DFT results

An atomically thin sheet of ReS6TaW (Cm, monoclinic) (3-layer-thick film) was studied in DFT (r2SCAN) (remark: doubtful), where its electron affinity equals 4.5 eV.